DFT results

At the DSH+SOC level, monoclinic MgCdZnSe3 in #8 shows a calculated band gap of 2.61 eV. At the DFT-HSE06 level, orthorhombic In3BP3Sb in #38 shows a calculated band gap of 0.97 eV. According to vdW-DF2, monoclinic Y2AlInO6 in #8 has a calculated band gap of 2.33 eV. According to DFT (LDA), VRu2 in Immm (on the lattice of VNi2) has a calculated band gap of 0.00 eV. According to DFT-PBEsol, monoclinic Li2RbPSeS3 in #8 has a calculated band gap of 2.00 eV. At the mBEEF level, rhombohedral LaYBi2 in #166 (-0.5% biaxial strain in the (10-10) plane) shows a calculated band gap of 0.00 eV. According to PBE0, delafossite CuAlO2 in #166 (+1.5% biaxial strain in the (10-10) plane, other dimensions held) has a calculated band gap of 4.04 eV. According to M05-2X, monoclinic BaBiBO4 in #12 has a calculated band gap of 7.24 eV. According to DFT-r2SCAN, tetragonal Ir2CoNiGe8 in #139 has a calculated band gap of 0.00 eV. According to HISS, CuAgHgI4 in I-4 has a calculated band gap of 2.57 eV. At the SG4 level, tetragonal Co2GaAl in #123 shows a calculated band gap of 0.00 eV. According to vdW-DF3-opt2, tetragonal Sr2TiSnO6 in #87 has a calculated band gap of 2.97 eV. At the GW (G₀W₀@PBEsol) level, monoclinic YTl2BiSe2S2 in #10 shows a calculated band gap of 1.15 eV. At the PBEsol+DMFT level, NiCu2Sn4 in C2/m shows a calculated band gap of 0.00 eV. According to LAK, orthorhombic Ta2WRu3 in #38 has a calculated band gap of 0.00 eV. According to r2SCAN+SOC, L12-ordered Fe3Pt has a calculated band gap of 0.00 eV. According to DFT-HSE06, rhombohedral GaAl6As7 in #160 has a calculated band gap of 2.05 eV. At the DFT-r2SCAN level, CsKLi4LaAcAs4 in Cm shows a calculated band gap of 1.36 eV. At the SCAN level, monoclinic Mg3Nb2O8 in #12 (-3% uniaxial strain along [001]) shows a calculated band gap of 4.94 eV. At the optB88-vdW level, Mg3Hg2ZnS6 in P3m1 shows a calculated band gap of 0.59 eV. At the rVV10 level, rhombohedral ScIr2Ga4 in #166 shows a calculated band gap of 0.00 eV. According to DFT-r2SCAN, tetragonal MgCd3O4 in #139 has a calculated band gap of 0.44 eV. At the DFT (LDA) level, trigonal In5AlN4As2 in #156 shows a calculated band gap of 0.00 eV. According to DFT-HSE06, Pb4MgS5 in R-3m has a calculated band gap of 0.77 eV.